{"formula": "amorphous InGaZnO4 of low density (4.75 g/cm³)", "case": "In atom (with a share of the trapped electrons; neighbours O at 2.28 and 2.30 Å; nearest metal Zn at 3.39 Å; 3.65 Å from the defect) at an O vacancy holding one H (charge -1; as H on metal; the missing O was bonded to 2 In and 1 Ga; nearest metals Ga at 1.6 Å, In at 2.3 Å, Ga at 3.3 Å, In at 3.6 Å and In at 3.7 Å)", "xc": "HSE06 ΔSCF on r2SCAN geometries", "remark": "not checked against measurements; a learned potential made the glass; metals trap two of the electrons, and in HSE06 such forms are almost never as stable as charge +1; without the cell's charged background, about 0.2 eV higher per unit of positive charge", "core-level In 3d binding-energy shift (relative to its element's mean in the defect-free film) [eV]": -0.14}
{"formula": "amorphous In-Ga-Zn oxide (In:Ga:Zn = 10:1:1)", "case": "In atom (with a share of the trapped electrons; neighbours O at 2.11, 2.23, 2.25 and 2.27 Å; nearest metal In at 2.83 Å; 3.62 Å from the defect) at interstitial H (charge -1; as a hydroxyl; nearest metals Ga at 2.4 Å, In at 2.8 Å, In at 3.0 Å, In at 3.1 Å and In at 3.1 Å)", "xc": "LAK ΔSCF on r2SCAN geometries", "remark": "not checked against measurements; a learned potential made the glass; metals trap two of the electrons, and in HSE06 such forms are almost never as stable as charge +1; includes a lasting rearrangement of the glass; without the cell's charged background, about 0.2 eV higher per unit of positive charge", "core-level In 3d binding-energy shift (relative to its element's mean in the defect-free film) [eV]": -0.16}
{"formula": "amorphous In-Ga-Zn oxide (In:Ga:Zn = 2:1:1)", "case": "In atom (with a share of the trapped electrons; neighbours O at 2.14, 2.16 and 2.22 Å; nearest metal In at 2.72 Å; 3.39 Å from the defect) at interstitial H (charge -1; as a hydroxyl; nearest metals Zn at 2.5 Å, Zn at 2.6 Å, Ga at 2.7 Å, In at 2.8 Å and Ga at 3.0 Å)", "xc": "LAK ΔSCF on r2SCAN geometries", "remark": "not checked against measurements; a learned potential made the glass; the structure isn't a minimum in HSE06; metals trap two of the electrons, and in HSE06 such forms are almost never as stable as charge +1; includes a lasting rearrangement of the glass; without the cell's charged background, about 0.2 eV higher per unit of positive charge", "core-level In 3d binding-energy shift (relative to its element's mean in the defect-free film) [eV]": 0.00}
{"formula": "bixbyite In2O3", "sg": "Ia-3", "case": "Sn on In's site next to interstitial O, charge -1, on the In site with 6 O at 2.13 to 2.23 Å, atom: In with 7 O at 2.15 to 2.52 Å, 2.2 Å from the defect", "xc": "HSE06 ΔSCF on r2SCAN geometries", "remark": "such values missed their lab check, which had only other elements", "core-level In 3d binding-energy shift (relative to the same site in the perfect crystal) [eV]": -0.59, "core-level In 3d binding-energy shift (relative to the mean over In's sites in the perfect crystal) [eV]": -0.58}
{"formula": "a-In–Ga–Zn–O with cation ratio In:Ga:Zn = 4:2:3", "case": "In atom (neighbours O at 2.02, 2.13, 2.17, 2.26 and 2.31 Å; H at 1.92 Å; nearest metal Ga at 3.10 Å; 1.92 Å from the defect) at an O vacancy holding one H (charge +1; as H on metal; the missing O was bonded to 3 In and 1 Zn; nearest metals In at 2.1 Å, In at 2.3 Å, Zn at 2.3 Å, In at 2.4 Å and Zn at 3.2 Å)", "xc": "r2SCAN ΔSCF", "remark": "not checked against measurements; a learned potential made the glass; without the cell's charged background, about 0.2 eV higher per unit of positive charge", "core-level In 3d binding-energy shift (relative to its element's mean in the defect-free film) [eV]": -0.03}
{"formula": "amorphous In-Zn oxide (In:Zn = 1:1)", "case": "In atom (with a share of the trapped electrons; neighbours O at 2.16, 2.17 and 2.25 Å; nearest metal In at 2.93 Å; 4.36 Å from the defect) at interstitial H (charge -1; as a hydroxyl; nearest metals Zn at 2.5 Å, In at 2.6 Å, In at 2.7 Å, Zn at 2.8 Å and In at 2.8 Å)", "xc": "HSE06 ΔSCF on r2SCAN geometries", "remark": "not checked against measurements; a learned potential made the glass; it may ionize in a larger cell; metals trap two of the electrons, and in HSE06 such forms are almost never as stable as charge +1; includes a lasting rearrangement of the glass; without the cell's charged background, about 0.2 eV higher per unit of positive charge", "core-level In 3d binding-energy shift (relative to its element's mean in the defect-free film) [eV]": -0.56}
{"formula": "amorphous In-Ga-Zn oxide (In:Ga:Zn = 3:2:1)", "case": "In atom (with a share of the trapped electrons; neighbours O at 2.11, 2.15 and 2.20 Å; nearest metal In at 2.80 Å; 2.22 Å from the defect) at an O vacancy holding one H (charge -1; as H on metal; the missing O was bonded to 2 In and 2 Ga; nearest metals Ga at 2.0 Å, In at 2.1 Å, In at 2.2 Å, Ga at 2.2 Å and In at 3.5 Å)", "xc": "LAK ΔSCF on r2SCAN geometries", "remark": "not checked against measurements; a learned potential made the glass; metals trap two of the electrons, and in HSE06 such forms are almost never as stable as charge +1; without the cell's charged background, about 0.2 eV higher per unit of positive charge", "core-level In 3d binding-energy shift (relative to its element's mean in the defect-free film) [eV]": -0.43}
{"formula": "amorphous In-Ga-Zn oxide (In:Ga:Zn = 3:1:1)", "case": "In atom (with a share of the trapped electrons; neighbours O at 2.24, 2.31, 2.34, 2.36 and 2.47 Å; nearest metal Zn at 3.04 Å; 3.02 Å from the defect) at interstitial H (charge -1; as a hydroxyl; nearest metals In at 2.7 Å, In at 2.7 Å, In at 3.0 Å, In at 3.3 Å and In at 3.5 Å)", "xc": "r2SCAN ΔSCF", "remark": "not checked against measurements; a learned potential made the glass; it may ionize in a larger cell; metals trap two of the electrons, and in HSE06 such forms are almost never as stable as charge +1; without the cell's charged background, about 0.2 eV higher per unit of positive charge", "core-level In 3d binding-energy shift (relative to its element's mean in the defect-free film) [eV]": -0.99}
{"formula": "non-crystalline In-Ga oxide of metal composition In:Ga = 1:1", "case": "In atom (with a share of the trapped electrons; neighbours O at 2.06, 2.12, 2.12 and 2.42 Å; nearest metal In at 3.03 Å; 1.76 Å from the defect) at an O vacancy (charge 0; the missing O was bonded to 3 In; nearest metals In at 1.8 Å, In at 2.0 Å, In at 2.0 Å, Ga at 3.2 Å and In at 3.6 Å)", "xc": "r2SCAN ΔSCF", "remark": "not checked against measurements; a learned potential made the glass", "core-level In 3d binding-energy shift (relative to its element's mean in the defect-free film) [eV]": -0.30}
{"formula": "a-In–Ga–Zn–O with cation ratio In:Ga:Zn = 3:1:2", "case": "In atom (with a share of the trapped electrons; neighbours O at 2.06, 2.07, 2.17, 2.26 and 2.27 Å; nearest metal In at 3.02 Å; 4.7 Å from the defect) at an O vacancy holding one H (charge -1; as H on metal; the missing O was bonded to 2 In, 1 Ga and 1 Zn; nearest metals Zn at 1.9 Å, Ga at 2.0 Å, In at 2.1 Å, In at 2.4 Å and Ga at 3.4 Å)", "xc": "LAK ΔSCF on r2SCAN geometries", "remark": "not checked against measurements; a learned potential made the glass; it may ionize in a larger cell; metals trap two of the electrons, and in HSE06 such forms are almost never as stable as charge +1; without the cell's charged background, about 0.2 eV higher per unit of positive charge", "core-level In 3d binding-energy shift (relative to its element's mean in the defect-free film) [eV]": -0.34}
{"formula": "a-In–Ga–Zn–O with cation ratio In:Ga:Zn = 1:1:4", "case": "In atom (neighbours O at 2.09, 2.12, 2.17, 2.19, 2.35 and 2.46 Å; nearest metal Zn at 2.97 Å; 3.96 Å from the defect) at interstitial H (charge +1; as a hydroxyl; nearest metals Zn at 2.4 Å, Ga at 2.5 Å, Zn at 2.7 Å, Zn at 2.7 Å and Zn at 2.7 Å)", "xc": "LAK ΔSCF on r2SCAN geometries", "remark": "not checked against measurements; a learned potential made the glass; includes a lasting rearrangement of the glass; without the cell's charged background, about 0.2 eV higher per unit of positive charge", "core-level In 3d binding-energy shift (relative to its element's mean in the defect-free film) [eV]": 0.20}
{"formula": "amorphous In-Zn oxide (In:Zn = 5:1)", "case": "In atom (neighbours O at 2.11, 2.21, 2.22, 2.23 and 2.30 Å; H at 1.87 Å; nearest metal Zn at 3.08 Å; 1.87 Å from the defect) at interstitial H (charge -1; as H on metal; nearest metals In at 1.9 Å, In at 1.9 Å, Zn at 2.8 Å, Zn at 2.9 Å and In at 3.1 Å)", "xc": "HSE06 ΔSCF on r2SCAN geometries", "remark": "not checked against measurements; a learned potential made the glass; usually not the lowest form at this charge; includes a lasting rearrangement of the glass; without the cell's charged background, about 0.2 eV higher per unit of positive charge", "core-level In 3d binding-energy shift (relative to its element's mean in the defect-free film) [eV]": 0.08}
{"formula": "a-In–Ga–Zn–O with cation ratio In:Ga:Zn = 2:2:1", "case": "In atom (neighbours O at 2.13, 2.16, 2.26, 2.41 and 2.44 Å; H at 1.89 Å; nearest metal In at 3.25 Å; 1.89 Å from the defect) at interstitial H (charge -1; as H on metal; nearest metals In at 1.9 Å, In at 2.0 Å, Zn at 2.5 Å, Ga at 2.7 Å and Zn at 3.1 Å)", "xc": "r2SCAN ΔSCF", "remark": "not checked against measurements; a learned potential made the glass; usually not the lowest form at this charge; includes a lasting rearrangement of the glass; without the cell's charged background, about 0.2 eV higher per unit of positive charge", "core-level In 3d binding-energy shift (relative to its element's mean in the defect-free film) [eV]": 0.42}